monoclinic Zn₃PbTeSSe₂ (Cm) by WC (remark: doubtful: it includes the strain energy of another functional's geometry) → alloy formation enthalpy from the Cmm2 parent compounds PbZn₃S₂Se₂ and PbZn₃Te₂Se₂ -10.60 meV/atom